Simulation summary

Calculations on MgMnSe2 (space group P4/mmm) (at 10 GPa) with DFT (LDA) (remark: not the ground state) yield a volume of 16.3 A^3/atom.